Simulation summary

formula & system & method & remark & result \\
\hline
otherwise chlorine-covered germanium (001)-(2×1) surface & reaction Ge2H6(g) → Ge2H5* + H* (dissociative adsorption) at the two atoms of one dimer (bare Ge and bare Ge), 2.56 nm² slab cell & r2SCAN+rVV10 & not checked against measurements & E_ads before reaction (negative = bound) -0.86 eV; reaction energy with the separated reactants as the zero of energy, to the product -1.97 eV \\
EtSH adsorbed on hydroxylated monoclinic ZrO2(001), with 7.5 bridging OH per nm² & intact molecule, surface coverage 0.93 nm^-2 & ωB97M-V//r2SCAN+rVV10 & not checked against measurements & adsorbate binding energy Eb (more negative = stronger binding) -0.90 eV \\
wurtzite GaN with Sr on 16.7% of the cation sites and Ge on 16.7% of the cation sites & stress-free, one quasi-random Ga32Sr8Ge8N48 cell, lowest unconstrained path found for polarization reversal in 48 formula units & HSE06 on r2SCAN+rVV10 geometries & - & calculated bandgap energy (at the transition state) 1.72 eV \\
amorphous In-Zn-O with In:Zn = 1:5 & Zn atom (bonded to 4 O; to 5 O without the defect; 3.79 Å from the defect) at interstitial H (charge -1; as a hydroxyl; nearest metals Zn at 2.5 Å, Zn at 2.5 Å, Zn at 2.5 Å, Zn at 2.6 Å and Zn at 3.1 Å) & r2SCAN & such values missed their lab check; a learned potential made the glass; it may ionize in a larger cell; metals trap two of the electrons, and in HSE06 such forms are almost never as stable as charge +1 & QCC C_Q for Zn-67 -22.6 MHz; electric-field-gradient (EFG) asymmetry η 0.36 \\